Simulation summary

With r2SCAN+rVV10, we obtain for the reaction H(g) + H* → H2(g) (abstraction by a radical) at a surface Si atom at a step's edge on stepped H-covered Si(001)-(2×1) with SB steps of the nonrebonded type (A = 4.73 nm² per surface cell) a zero-point correction to ΔE<sub>rxn</sub>, from the separated reactants to the separated products of 0.06 eV.